DFT results

1. GeO2/Ge(111) interface, mean line of the regular Ge atoms inside the amorphous GeO2 in a stack: PBEsol ΔSCF on HSE06 geometries (remark: one small model of the interface; includes this model's interface dipole) Ge 2p CLS vs. mean BE inside the Ge 2.03 eV